First-principles data

| compound | system | functional | remark | lowest-energy charge state with the Fermi level at the Al$_{0.25}$Ga$_{0.75}$N valence band edge [e] | stable charge state for the Fermi level at the Al$_{0.25}$Ga$_{0.75}$N conduction band minimum [e] |
|---|---|---|---|---|---|
| missing N atom near the interface of an Al$_2$O$_3$ film on Al$_{0.25}$Ga$_{0.75}$N(0001) | Al$_2$O$_3$/Al$_{0.25}$Ga$_{0.75}$N(0001) (Ga face) interface 1, site in the Al$_{0.25}$Ga$_{0.75}$N 1.5 Å from the interface, 1 Al + 3 Ga neighbours | hybrid DFT (HSE06) | one site in one model; shallow levels aren't counted; the defect moves or rebonds away from this site | 3 | 1 |
| N vacancy near the interface of a Si$_3$N$_4$ layer on the polar faces of Al$_{0.25}$Ga$_{0.75}$N | 3.7 Å into amorphous Si$_3$N$_4$ from interface 2 (N face, (000$\bar{1}$), of Al$_{0.25}$Ga$_{0.75}$N), site bonded to 3 Si | TASK | one site in one model; shallow levels aren't counted; includes a wider rearrangement of the stack; the defect moves or rebonds away from this site | 3 | -1 |